At the SCAN level, monoclinic Zn2Mg4O5Cl (space group Cm) (close dopant pair) (remark: doubtful: it includes the strain energy of another functional's geometry) shows an energy of the pair relative to the two isolated defects of -5.378 eV.
According to SCAN, orthorhombic GeSn3PO7 (space group Pmm2) (middle dopant–dopant configuration) (remark: doubtful: it includes the strain energy of another functional's geometry) has an energy of the pair relative to the two isolated defects of -1.153 eV.
According to r2SCAN, triclinic In3Sc6Y6Si2N13 (space group P1) (well-separated dopants) (remark: doubtful: it includes the strain energy of another functional's geometry) has an energy of the pair relative to the two isolated defects of -0.984 eV.
At the SevenNet-0 (machine-learned potential) level, YTh3P7Cl (space group Cm) (far pair) shows an energy of the pair relative to the two isolated defects of 0.637 eV.
According to PET-OMAD-S (machine-learned potential), triclinic BiSi15 (space group P1) (middle dopant–dopant configuration) (remark: doubtful: the cells may differ in a second way, such as a distortion that only some of them made, so their differences needn't come from the stated change) has an energy of the pair relative to the two isolated defects of 0.489 eV.
According to SCAN, tetragonal Mg8O7N (space group P4/mmm) (well-separated dopants) (remark: doubtful: it includes the strain energy of another functional's geometry) has an energy of the pair relative to the two isolated defects of -0.406 eV.
At the PBEsol level, CdIn6As4Sb3 (space group P1) (far pair) (remark: doubtful: it includes the strain energy of another functional's geometry) shows an energy of the pair relative to the two isolated defects of 0.072 eV.
At the PBE+D3(BJ) level, trigonal Pt2Sn2SbS7 (space group P3m1) (well-separated dopants) (remark: doubtful) shows an energy of the pair relative to the two isolated defects of 0.859 eV.
At the PBEsol level, a 2D sheet of BC15 (well-separated dopants) (remark: doubtful: the k-mesh, or the interpolation on it, may be too coarse) shows an energy of the pair relative to the two isolated defects of -0.123 eV.
According to PBEsol, triclinic Al6GaSiAs8 (space group P1) (close dopant pair) (remark: doubtful) has an energy of the pair relative to the two isolated defects of -0.047 eV.
According to LDA, trigonal Pt2Ta2S5ClSe2 (space group P3m1) (well-separated dopants) (remark: doubtful: it includes the strain energy of another functional's geometry) has an energy of the pair relative to the two isolated defects of -1.121 eV.
At the LAK level, trigonal Al9Sc9S2N16 (space group P3) (close dopant pair) (remark: doubtful: it includes the strain energy of another functional's geometry) shows an energy of the pair relative to the two isolated defects of -1.589 eV.
At the LDA level, monoclinic Sn3Si15Ge16Sb2 (space group Cm) (middle dopant–dopant configuration) (remark: doubtful: it includes the strain energy of another functional's geometry) shows an energy of the pair relative to the two isolated defects of -0.053 eV.
According to PET-OMAD-S (machine-learned potential), GaGe8Si3 (space group P1) (close pair) has an energy of the pair relative to the two isolated defects of 0.315 eV.
According to PBE+rVV10L, triclinic Ru7CoGe4Si4 (space group P1) (well-separated dopants) (remark: doubtful: it includes the strain energy of another functional's geometry) has an energy of the pair relative to the two isolated defects of -0.052 eV.
At the LDA level, trigonal Al12Ga6P3Si2As13 (space group P3) (well-separated dopants) shows an energy of the pair relative to the two isolated defects of -0.145 eV.
According to PBEsol, monoclinic B2Si13Sn15 (space group Cm) (close dopant pair) (remark: doubtful: it includes the strain energy of another functional's geometry) has an energy of the pair relative to the two isolated defects of 0.271 eV.
At the r2SCAN level, trigonal Hf4S5ClSe2 (space group P3m1) (well-separated dopants) (remark: doubtful: it includes the strain energy of another functional's geometry) shows an energy of the pair relative to the two isolated defects of -0.008 eV.
At the PBEsol level, monoclinic Ge15P (space group C2/m) (well-separated dopants) (remark: doubtful) shows an energy of the pair relative to the two isolated defects of -0.010 eV.
At the GFN1-xTB (tight binding) level, AlSi5Ge6 (space group Cm) (far pair) shows an energy of the pair relative to the two isolated defects of 0.368 eV.
According to r2SCAN+D4, Ga12SbTe8Se3 (space group P31m) (middle pair) (remark: doubtful: it includes the strain energy of another functional's geometry) has an energy of the pair relative to the two isolated defects of 0.036 eV.
At the PBE+D3(BJ) level, monoclinic Sn9Se16Cl2 (space group C2/m) (middle dopant–dopant configuration) (remark: doubtful: it relaxed to a cell whose proportions differ from the given one's by over 8%) shows an energy of the pair relative to the two isolated defects of -0.060 eV.
At the PET-MAD-S 1.6 (machine-learned potential) level, orthorhombic Ti2Cu2Na4S7Cl (space group Pmm2) (middle dopant–dopant configuration) (remark: doubtful: the cells may differ in a second way, such as a distortion that only some of them made, so their differences needn't come from the stated change) shows an energy of the pair relative to the two isolated defects of 0.152 eV.
At the LDA level, rhombohedral ZnLi7Si4 (space group R3m) (close dopant pair) (remark: doubtful: it includes the strain energy of another functional's geometry) shows an energy of the pair relative to the two isolated defects of -0.008 eV.